Computed values

We ran DFT-r2SCAN on Al1 Cs1 F5 Tl1 (space group P-6m2) and found that its theoretical minimum direct energy gap is 5.31 eV. When Li2 Na1 P3 Zn3 (space group R3m) is calculated with DFT-HSE06, the theoretical minimum direct energy gap is 1.99 eV. We ran DFT-HSE06 on Th2AsON (space group P2/m) and found that its theoretical minimum direct energy gap is 1.41 eV, its theoretical electronic band gap E_g with SOC included is 1.09 eV, its calculated density is 9.58 g/cm3 and its energy relative to competing phases is -15 meV per atom. We ran r2SCANh on Cd4 Na2 S5 (space group I-4) and found that its theoretical minimum direct energy gap is 2.42 eV, its calculated density is 3.99 g/cm3 and its energy relative to competing phases is 63 meV per atom. Experiment gives S3 Sn1 Tl2 (monoclinic, C2/m) a band gap of 1.44 eV. We ran DFT-r2SCAN on S3 Sn1 Tl2 (space group Cmcm) and found that its theoretical minimum direct energy gap is 1.20 eV. We ran DFT-r2SCAN on TlBa2LaCu2O7 (space group Pmm2) and found that its theoretical minimum direct energy gap is 0.79 eV. We ran DFT-r2SCAN on O8 P3 Rb1 (space group P1) and found that its theoretical minimum direct energy gap is 5.79 eV. We ran DFT-HSE06 on Sr2CmTaO6 (space group P21) and found that its theoretical minimum direct energy gap is 5.80 eV.